DFT results

| crystal | system | method | remark | mean net Bader charge on interlayer H [e] | shortest hydrogen-silicon distance [angstrom] | shortest hydrogen-titanium distance [angstrom] |
|---|---|---|---|---|---|---|
| C54 TiSi₂(001)-on-C54 TiSi₂(001) contact with 6.8 × 10¹⁴ atoms cm⁻² of interfacial hydrogen | layers listed bottom to top, close-packed rows aligned, a < b < c setting | DFT-r2SCAN | an idealized interface | -0.63 | 1.83 | 1.84 |